DFT results

Q: What does transition-state theory on rev-vdW-DF2//r²SCAN+rVV10 give for the etch step (*O)SiF3 + CF4(g) → *OCF3 + SiF4(g) (CF4 breaking the last Si-O back bond; once the site has reacted with 1 HF) on α-quartz SiO2(0001) with 9.7 F per nm² (1.44 nm² cell) (remark: r2SCAN+rVV10 missed its lab check on barriers)?
A: The log10(r/s⁻¹) for barrier crossing per vacant site from the gas at 1 Torr and 25 °C is -70.2, the log10(r/s⁻¹) for barrier crossing per vacant site from the gas at 1 Torr and 250 °C is -39.8, the log10(r/s⁻¹) for barrier crossing per vacant site from the gas at 1 Torr and 600 °C is -23.5, the log₁₀ of the surface reaction rate constant k (s⁻¹) from the adsorbed state at 25 °C is -62.3 and the log₁₀ of the surface reaction rate constant k (s⁻¹) from the adsorbed state at 250 °C is -31.3.

Q: What does transition-state theory on RPBE//r²SCAN+rVV10 give for the reaction Ga-N-H* + SiH2Cl2 → Ga-N-SiH2Cl* + HCl (next cycle's ligand exchange; following N-H* + GaMe3 → N-GaMe2* + CH4 and then N-GaMe2* + NH3 → N-GaMe(NH2)* + CH4 and then N-GaMe(NH2)* + NH3 → N-Ga(NH2)2* + CH4; the grafted Ga is bonded to one N and one NH2 of the surface) on β-Si3N4(0001) with 6.0 NH2 and 6.0 NH per nm² (1.50 nm² cell) (remark: r2SCAN+rVV10 missed its lab check on barriers; a higher saddle may lie on the way; the products lie above the transition state)?
A: The log10(r/s⁻¹) per free site from the gas at 1 Torr and 300 °C is -1.6, the log10(r/s⁻¹) per free site from the gas at 1 Torr and 400 °C is -1.2, the log10 k for the surface reaction of the adsorbed reactant (k in s⁻¹, 100 °C) is 2.3, the log10 k for the surface reaction of the adsorbed reactant (k in s⁻¹, 200 °C) is 4.6, the log10 k for the surface reaction of the adsorbed reactant (k in s⁻¹, 300 °C) is 6.1 and the log10 k for the surface reaction of the adsorbed reactant (k in s⁻¹, 400 °C) is 7.2.